Simulation summary

According to r²SCAN with a full core hole, an O atom (neighbours Ga at 1.91 Å (which has 4 O), Zn at 2.01 Å (4 O), Zn at 2.02 Å (4 O), In at 2.47 Å (6 O)) in amorphous In-Ga-Zn oxide (In:Ga:Zn = 3:1:1) (defect-free, quenched sample 1, 1 eV broadening, energy scale calibrated to ZnO's measured peak) (remark: not checked against measurements; a learned potential made the glass) has a peak cross-section of the O K-edge absorption (1st of 3 peaks) of 1.06 Mb, a peak cross-section of the O K-edge absorption (2nd of 3 peaks) of 0.97 Mb and a peak cross-section of the O K-edge absorption (3rd of 3 peaks) of 0.42 Mb.